Computed values

formula; symmetry; functional; remark; ΔE_f [eV/atom]
La2ScTa; Pmm2; DFT-PBEsol; -; 0.5
Mn₂Ba₂O₅; Ima2, No. 46; PBE+U; -; -2.5
Mo₃Nb₃C₂N₄; P3̄m1, No. 164; PET-MAD-S 1.6 (machine-learned potential); -; -0.5
HfZr2TiSi4; Pm; SevenNet-0 (machine-learned potential); -; -0.9
Sn₄Fe₇; P6̄m2, No. 187; DFT-r2SCAN; -; 0.2
Ga2PAs; R3m; DFT-PBEsol; -; -0.3
PbSnO₂; Cmc2₁, No. 36; MACE-MPA-0 (machine-learned potential); doubtful: it includes the strain energy of another functional's geometry; -1.3
ZrGeO₄; P4/mmm, No. 123; DFT-PBE; -; -2.0